MAX-phase Ti2GeC
functional: DFT (r2SCAN)
Drude plasma energy ħΩ_p: 4.72 eV
√⟨v_F²⟩: 5.13 ×10⁵ m/s
λ × ρ0: 12.4 ×10⁻¹⁶ Ω m²
minimum plasma frequency: 4.17 eV
max. plasma freq.: 4.97 eV
product of resistivity and electron mean free path along the most favourable axis: 11.4 ×10⁻¹⁶ Ω m²

triclinic Ti4TaBi in P-1
functional: DFT (r2SCAN)
Drude plasma energy ħΩ_p: 2.03 eV
√⟨v_F²⟩: 2.11 ×10⁵ m/s
λ × ρ0: 27.4 ×10⁻¹⁶ Ω m²
minimum plasma frequency: 1.73 eV
max. plasma freq.: 2.38 eV
product of resistivity and electron mean free path along the most favourable axis: 20.7 ×10⁻¹⁶ Ω m²

rhombohedral NiCr15O24 in R3
functional: r²SCAN+U
Drude plasma energy ħΩ_p: 0.26 eV
√⟨v_F²⟩: 0.27 ×10⁵ m/s
λ × ρ0: 198 ×10⁻¹⁶ Ω m²
minimum plasma frequency: 0.23 eV
max. plasma freq.: 0.33 eV
product of resistivity and electron mean free path along the most favourable axis: 130 ×10⁻¹⁶ Ω m²

tetragonal LaPt2P2 in I4/mmm
functional: DFT (r2SCAN)
Drude plasma energy ħΩ_p: 3.02 eV
√⟨v_F²⟩: 6.22 ×10⁵ m/s
λ × ρ0: 35.0 ×10⁻¹⁶ Ω m²
minimum plasma frequency: 2.20 eV
max. plasma freq.: 3.36 eV
product of resistivity and electron mean free path along the most favourable axis: 29.2 ×10⁻¹⁶ Ω m²

tetragonal Ta4Nb5Pd in P4/mmm
functional: DFT (r2SCAN)
Drude plasma energy ħΩ_p: 5.62 eV
√⟨v_F²⟩: 4.51 ×10⁵ m/s
λ × ρ0: 7.64 ×10⁻¹⁶ Ω m²
minimum plasma frequency: 4.13 eV
max. plasma freq.: 6.23 eV
product of resistivity and electron mean free path along the most favourable axis: 6.16 ×10⁻¹⁶ Ω m²

orthorhombic Tb2Mg3Ni2 in Cmmm
functional: DFT (r2SCAN)
Drude plasma energy ħΩ_p: 4.25 eV
√⟨v_F²⟩: 4.89 ×10⁵ m/s
λ × ρ0: 14.5 ×10⁻¹⁶ Ω m²
minimum plasma frequency: 3.69 eV
max. plasma freq.: 4.71 eV
product of resistivity and electron mean free path along the most favourable axis: 12.3 ×10⁻¹⁶ Ω m²

monoclinic Y2Ta4Zn3C3 in C2/c
functional: DFT (r2SCAN)
Drude plasma energy ħΩ_p: 2.31 eV
√⟨v_F²⟩: 2.83 ×10⁵ m/s
λ × ρ0: 28.3 ×10⁻¹⁶ Ω m²
minimum plasma frequency: 2.05 eV
max. plasma freq.: 2.66 eV
product of resistivity and electron mean free path along the most favourable axis: 22.8 ×10⁻¹⁶ Ω m²

cubic PtCuZnGa in F-43m
functional: DFT (r2SCAN)
Drude plasma energy ħΩ_p: 8.54 eV
√⟨v_F²⟩: 12.0 ×10⁵ m/s
λ × ρ0: 8.12 ×10⁻¹⁶ Ω m²

orthorhombic Sc3Rh2Al9 in Immm
functional: DFT (r2SCAN)
Drude plasma energy ħΩ_p: 3.03 eV
√⟨v_F²⟩: 4.91 ×10⁵ m/s
λ × ρ0: 28.1 ×10⁻¹⁶ Ω m²
minimum plasma frequency: 2.67 eV
max. plasma freq.: 3.37 eV
product of resistivity and electron mean free path along the most favourable axis: 25.7 ×10⁻¹⁶ Ω m²

tetragonal Mg2Ir5B2P in P4/mbm
functional: DFT (r2SCAN)
Drude plasma energy ħΩ_p: 4.17 eV
√⟨v_F²⟩: 5.42 ×10⁵ m/s
λ × ρ0: 17.0 ×10⁻¹⁶ Ω m²
minimum plasma frequency: 3.30 eV
max. plasma freq.: 5.52 eV
product of resistivity and electron mean free path along the most favourable axis: 10.1 ×10⁻¹⁶ Ω m²

tetragonal Y4PTe3 in I4/mmm
functional: r²SCAN+rVV10
Drude plasma energy ħΩ_p: 4.39 eV
√⟨v_F²⟩: 7.28 ×10⁵ m/s
λ × ρ0: 19.4 ×10⁻¹⁶ Ω m²
minimum plasma frequency: 2.42 eV
max. plasma freq.: 5.10 eV
product of resistivity and electron mean free path along the most favourable axis: 14.7 ×10⁻¹⁶ Ω m²

orthorhombic Pd3Pt2Ag3 in Immm
functional: DFT (r2SCAN)
Drude plasma energy ħΩ_p: 5.27 eV
√⟨v_F²⟩: 5.11 ×10⁵ m/s
λ × ρ0: 10.6 ×10⁻¹⁶ Ω m²
minimum plasma frequency: 4.61 eV
max. plasma freq.: 5.65 eV
product of resistivity and electron mean free path along the most favourable axis: 9.05 ×10⁻¹⁶ Ω m²